Calculated properties

formula & symmetry & case & theory & remark & result & measured \\
\hline
Hf2GeN4 & I-42d & - & MS-PBEl & - & hole conductivity effective mass (directional harmonic mean) 0.784 m_e & - \\
Y2AsTe & R-3m & - & PBEsol & - & second-order elastic constant C13 53.72 GPa; second-order elastic constant C33 114.4 GPa; second-order elastic constant C44 62.94 GPa; ν_VRH 0.246; polycrystalline longitudinal sound velocity 4.702 km s⁻¹; transverse acoustic velocity vT in polycrystalline form 2.727 km s⁻¹ & - \\
CdHg2Zn2S5 & R3m & - & HSE06 & - & computed bandgap 1.46 eV & - \\
Hg2Ge2Bi3As & C2 & - & LDA & - & formation energy per atom 0.18 eV/atom & - \\
LaYPtGe & Amm2 & - & PBEsol & - & lowest optical-branch frequency at the BZ center (negative for an imaginary mode) 60.71 cm-1; electron-phonon mass enhancement parameter λ 0.290; electronic mean free path at room temperature 6.885 nm & - \\
ZrGa2-type Al2Ti & - & -3% biaxial (100) strain at constant perpendicular cell length & PET-MAD-S 1.6 (machine-learned potential) & without LO-TO splitting & highest optical phonon frequency at Γ 394 cm-1 & - \\
CsNO3 (cesium nitrate) & Pmmn & (100)-plane biaxial strain: +1% & SOGGA & - & lowest optical-branch frequency at the BZ center (negative for an imaginary mode) 43.52 cm-1; average ε∞ 2.534; directionally averaged long-wavelength refractive index 1.592 & unstrained CsNO3 (hexagonal, P31): refractive index 1.55 \\
ScLaS2 & R3m & lattice parameters set to LaYS2 values & AM05 & doubtful & average band velocity magnitude at EF 3.207 10⁵ m/s & - \\